DFT results

Formula	Symmetry	System	Theory	Remark	Average electron effective mass [m_e]
C20H18	C2	+1.2% biaxial strain in the (001) plane	r2SCAN+D3(BJ)	-	3.23
Mo2SSeTe2	R3m	-	GAM	-	0.99
C4MnNS5	C2/c	at 4 GPa	HSE	doubtful	3.02
orthorhombic carbon dioxide (CO₂)	No. 60	-	HSE06+D3	-	0.71
cubic potassium manganese chloride (KMnCl₃)	No. 221	external pressure of 4 GPa	SCAN	doubtful	2.47
monoclinic CaTiGe₂O₇	No. 5	-	BEEF-vdW	doubtful	3.02
tetragonal GaAl₄Sb₂As₃	No. 119	-	r²SCAN	-	0.18
tetragonal GdAgOS	No. 129	constrained to the GdAgOSe lattice	HSE	-	0.29
C12H12N2S2	P-1	at 3 GPa	r2SCAN+rVV10	-	1.01
Y2TaNbO8	Pnc2	at 12 GPa	r²SCAN	doubtful	1.43
tetragonal Rb₂SrCdAs₂	No. 115	-	r2SCAN+D4+SOC	-	0.14
SrMg4O5	C2/m	+4.5% biaxial strain in the (001) plane	GGA-PBEsol	-	0.31